- clean Ru(0001), reaction HfCl4 → HfCl3* + Cl* at a full inhibitor layer of N,N-dimethylaniline (bound by PhNMe2 → C8H10N* + ½ H2; 1.9 per nm²), less one molecule per cell,, 1.57 nm² periodic slab model: optB88-vdW//r2SCAN+rVV10 (remark: not checked against measurements; from a constrained structure, not a true saddle) E_TS relative to the separated reactants -2.74 eV, activation energy from the adsorbed state 0.09 eV, ΔE_TS, inhibited minus uninhibited surface, each at its best site -0.49 eV
- amorphous sp²-bonded BN, one Ne atom, at one cell's bottleneck, in a ring of 6 B and 6 N atoms, centred 1.88 Å from the nearest atom of the undisturbed glass, closest contact Ne to B 2.17 Å: PBE0-D3(BJ) on r2SCAN+rVV10 geometries (remark: not checked against measurements; the glass is a bond-switching model; counted from a lower form of the glass) energy barrier for diffusion along the easiest path through the glass (highest point minus lowest-energy site) 3.19 eV
- gas-phase dissociative ionization e⁻ + Si(NMe2)(OEt) → Si(OEt) + NMe2⁺ + 2 e⁻: ωB97M-V//ωB97X-D3(BJ) (remark: not checked against measurements; a ground state's spin is unsure; the ion is taken intact, though it has a lower isomer) reaction threshold energy from thermochemistry at 0 K 12.82 eV
- pristine GaAs(110), Cl atom (bonded to Hf, and to Ga of the surface; one of 2 alike) of intact adsorbed HfCl4, adsorbate coverage of 0.74 per nm²: PBEsol ΔSCF on r2SCAN+rVV10 geometries (remark: its lab check passed, but had no case like this) binding energy E_b of the chlorine 2p3/2 level with respect to the vacuum level of the surface without adsorbates (calibrated to one measured line) 203.97 eV
- isolated neutral Al–Zr diatomic system, minimum-energy electronic state among those found: scalar-relativistic r2SCAN energy of the next electron configuration found above the lowest at 1 Å separation 0.06 eV, energy of the next electron configuration found above the lowest at 1.1 Å separation 0.16 eV, energy of the next electron configuration found above the lowest at 1.2 Å separation 0.57 eV, energy of the next electron configuration found above the lowest at 1.3 Å separation 0.66 eV, energy of the next electron configuration found above the lowest at 1.4 Å separation 0.34 eV, energy of the next electron configuration found above the lowest at 1.5 Å separation 0.09 eV
- dissociation of adsorbed CH3NCH(O)O into adsorbed CH3NCHO and O on Cu(111): rev-vdW-DF2 length of the breaking C-O bond in the transition state 1.67 angstrom, rigid-slab imaginary frequency at the first-order saddle point, given as a positive number 343 cm^-1, q_ads(TS), net Bader charge -1.44 e, zero-point energy contribution to the forward activation barrier -0.02 eV
- low-cristobalite SiO2(101) (single-silanol coverage: 4.9 nm⁻²), band of the torsion of OH bonded to Si (the higher in wavenumber of 2 such; one mode per cell) at the reacting site after the step O-H* + SiPh(OMe)3 → O-SiPh(OMe)2* + MeOH, slab model with a cell area of 1.6 nm²: rev-vdW-DF2 (remark: not checked against measurements; the product may have lower forms) out-of-plane IR intensity per cell 0.2 km/mol
- reaction Ni(PF3)4(g) + Al(CH3)3(g) → NiAl(s) + 4 PF3(g) + 3/2 C2H6(g): RPBE//rev-vdW-DF2 (remark: this method missed its lab check, putting depositions too far uphill) ΔE_elec of reaction -0.69 eV, reaction free energy ΔG(T = 200 °C, p_i = 1 bar for each gas) -3.03 eV, reaction free energy ΔG(T = 300 °C, p_i = 1 bar for each gas) -3.48 eV, reaction free energy ΔG(T = 400 °C, p_i = 1 bar for each gas) -3.92 eV
- dissociative ionization of gas-phase PdO(OH) by electron impact to give Pd(OH)⁺ + O + 2e⁻: B2GP-PLYP-D3(BJ)//ωB97X-D3(BJ) (remark: not checked against measurements) reaction threshold energy from thermochemistry at 0 K 11.71 eV
- oxygen adatom on the (111) face of NiSi with both nickel and silicon in the terminating layer: r2SCAN+rVV10//rev-vdW-DF2 (remark: the same calculation in rev-vdW-DF2 missed its lab check) E_form using H2O gas and H2 gas as references -1.41 eV
- amorphous In-Ga-Zn oxide (In:Ga:Zn = 5:1:6), O atom (bonded to 2 In and 1 Zn; 2.70 Å from the defect) at an O vacancy holding one H (charge +1; as H on metal; the missing O was bonded to 1 In, 1 Ga and 1 Zn; nearest metals Ga at 1.8 Å, Zn at 2.0 Å, In at 2.5 Å, Zn at 3.3 Å and In at 3.8 Å): r2SCAN meta-GGA (remark: not checked against measurements; a learned potential made the glass; without the cell's charged background, about 0.2 eV higher per unit of positive charge; with the core hole its sign may differ) initial-state O 1s binding energy relative to the average for oxygen in the defect-free film -0.23 eV, initial-state oxygen 1s core-electron binding energy minus that of the same atom without the defect 0.01 eV
- β-gallium oxide, Va_Ga defect, charge +1, spin 1, on the Ga site with 4 O at a mean 1.84 Å, about C1 symmetry, nucleus: Ga with 6 O at 1.90 to 2.12 Å, 1.97 Å from the atom with the most spin: PBEsol on HSE06 geometries (remark: a lower, rearranged state exists; the state is in doubt) e²qQ/h for ⁶⁹Ga 16.1 MHz, spin-up minus spin-down electron count in the atom's Voronoi cell -0.006 electrons
- the gas-phase reaction Ga(NEtMe)3 + H2O → Ga(NEtMe)2(OH) + HNEtMe: r2SCAN-D4//PBE0-D3(BJ) (remark: not checked against measurements) ΔH(298 K) of reaction -30.9 kJ mol⁻¹
- AlF adsorbed on Mo(321): optB88-vdW//rev-vdW-DF2 (remark: the same calculation in rev-vdW-DF2 missed its lab check on binding energies) ΔG_ads (harmonic approximation, 200 °C, 10 Pa) -1.81 eV, ΔG_ads (harmonic approximation, 300 °C, 10 Pa) -1.59 eV, ΔG_ads (harmonic approximation, 400 °C, 10 Pa) -1.36 eV
- the gas-phase dissociative electron attachment e⁻ + SnHI2 → SnI2⁻ + H: PBE0-D3(BJ)//ωB97X-D3(BJ) (remark: not checked against measurements) reaction threshold energy from thermochemistry at 0 K -0.72 eV
- the reaction SiCl2N(CH3)2* → SiClN(CH3)2* + Cl* on Si-terminated ZrSi2(021) (axes c < a < b): rev-vdW-DF2 (remark: not checked against measurements) ΔE_rxn (species adsorbed separately) -0.61 eV
- YCu2Sn2 in P4/nmm, r2SCAN structure: DFT (PBEsol) average Fermi velocity 7.06 ×10⁵ m/s
- monoclinic zirconia in P21/c, no. 14, H_i–F_i, lowest-energy configuration for each charge state: r2SCAN meta-GGA (remark: the pair may not be bound; not checked against measurements) lowest principal elastic dipole moment at charge -2 and E_F = E_v (positive sign: defect expands the lattice) 2.8 eV, intermediate principal value of the elastic dipole tensor (positive = expansive) for charge state -2, Fermi level at the VBM 7.0 eV, elastic dipole tensor, max. principal value (q = -2, E_F at VBM, > 0 for expansion) 10.3 eV
- supported Sn_4 cluster on bare MgO(100), without surface reaction: r2SCAN+rVV10 (remark: this method missed its lab check; the flat form isn't level) energy of the heaped or upright form less the flat-lying form 1.55 eV
- the reaction CH3CHCH* → CH2CHCH* + H* on Si-terminated tetragonal WSi2(112): harmonic transition-state theory on r2SCAN+rVV10//rev-vdW-DF2 (remark: the same calculation in rev-vdW-DF2 missed its lab check on barriers) log10 k_fwd (s⁻¹) at 200 °C 6.1, log10 k_fwd (s⁻¹) at 300 °C 7.1, log10 k_fwd (s⁻¹) at 400 °C 7.8, lg(k_rev/s⁻¹) at 300 °C, site-normalised, unit coverages 3.3
- gas-phase reaction Zr(SiCl3)Cl3 → ZrCl3 + SiCl3: PBE0-D3(BJ) Zr-Si bond distance to the departing ligand in the reactant complex 2.727 angstrom, total Wiberg-Mayer bond order to the leaving ligand 0.77, relaxed stretching force constant of the bond being broken 118 N/m, q_Bader(leaving ligand) in the reactant -0.43 e, D_e (frozen fragment geometries) 249 kJ mol⁻¹
- amorphous In-Ga-Zn oxide (In:Ga:Zn = 2:3:1), H atom (of a hydroxyl; nearest O at 1.003 and 1.65 Å; its O has Ga at 1.90 Å (which has 4 O), Ga at 1.98 Å (3 O)) at interstitial H (charge -1; as a hydroxyl; nearest metals Ga at 2.5 Å, Ga at 2.7 Å, In at 2.8 Å, In at 3.0 Å and Ga at 3.2 Å): LAK on r2SCAN geometries (remark: such values missed their lab check, which had only other elements; a learned potential made the glass; it may ionize in a larger cell; metals trap two of the electrons, and in HSE06 such forms are almost never as stable as charge +1) ²H quadrupole coupling C_Q (eQV_zz/h) 0.190 MHz, quadrupolar asymmetry parameter η_Q 0.07
- clean Si(001)-2×1 with one As atom just underneath the site, reaction SiH4(g) → SiH3* + H* (dissociative adsorption) at the two atoms of one dimer (bare Si and bare Si), 2.36 nm² simulation cell: r2SCAN+rVV10 bond distance of the new Si-Si bond in the product state 2.34 angstrom, formed H-Si bond length in the final state (FS) 1.49 angstrom
- amorphous oxide with a metal composition of In:Ga:Zn = 1:4:1, O vacancy (charge +1; the missing O was bonded to 3 Ga; nearest metals Ga at 1.6 Å, Ga at 1.8 Å, Ga at 2.4 Å, Ga at 3.6 Å and Ga at 3.7 Å): r2SCAN meta-GGA (remark: not checked against measurements; a learned potential made the glass; this form is never the stable one in HSE06) rms width of the whole ESR spectrum from In, Ga and H hyperfine coupling 62.7 mT, rms width of the whole ESR spectrum from In, Ga and H hyperfine coupling with the dominant nucleus omitted 32.4 mT, spin participation ratio (as a fraction of a cell of about 170 atoms) 0.041